First-principles data

Formula; Space group; Case; Theory; Remark; Ionization energy [eV]
tetragonal silver indium diselenide; -; (110) surface plane, 8.6 Å slab; PBE+D3; -; 5.5
ordered In0.5Ga0.5N; Pmc2_1; (010) surface plane, 17.7 Å slab; HSE06@PBE; -; 5.9
InGa4As5; Imm2; (100) surface, 4.1 Å film; WC; -; 5.3
wurtzite boron nitride; -; (11-20) surface plane, 3.8 Å slab; DFT (PBEsol); -; 6.3
GeSiO4; Pmn21; (100) surface, 5.6 Å film; DFT (PBE); -; 8.0
Ga2AlN3; Immm; (010) surface plane, 4.2 Å slab; PBE0@PBE; -; 5.7
Sb2SeTe2; -; sheet; DFT (PBE); doubtful; 5.2
ordered Sn0.5Ge0.5O2; Cmmm; (010) surface plane, 13.1 Å slab; DFT (r2SCAN); -; 7.8
zinc-blende gallium bismide; -; (110) surface plane, 8.9 Å slab; DFT (LDA); -; 4.1
t-hafnium dioxide; -; (101) surface plane, 11.7 Å slab; DFT (PBEsol); -; 6.8
Sb2Se2Te; R3m; 2D form, layer count 3; hybrid DFT (HSE06); doubtful; 5.8
CdHgZnTe3; Imm2; (100) surface plane, 6.7 Å slab; DFT (PBEsol); -; 5.1